Computed values

HSE03 gives the (112̄0) surface of PtSrBa (space group P3m1) (4.4 Å film) (remark: doubtful: the gap is so narrow that the bands may be crossed or inverted) a calculated band-gap energy of 0.1 eV. r²SCAN+D3(BJ) gives the (001) surface of K2IrO4 (space group C2/m) (5.8 Å film) (remark: doubtful: the gap is so narrow that the bands may be crossed or inverted) a calculated band-gap energy of 0.1 eV. HSE06 predicts that a (0001)-oriented film of HfSi₂ (about 11 Å thick) has a calculated band-gap energy of 0.0 eV. HSE06 gives V₃SiC (space group Pnma) a calculated band-gap energy of 0.0 eV. HSEsol predicts that the (110) surface of ZnRhIrSi (space group F4̄3m) (10.4 Å film) has a calculated band-gap energy of 0.0 eV. vdW-DF-cx gives the (110) surface of ReMoS₂Te₂ (space group Imm2) (15.0 Å film) a calculated band-gap energy of 0.0 eV. HISS predicts that the (001) surface of MgHgO2 (space group C2/c) (10.7 Å film) has a calculated band-gap energy of 4.5 eV. HISS gives the (100) surface of Ni₂PdCo (space group I4̄m2) (8.9 Å film) a calculated band-gap energy of 0.0 eV.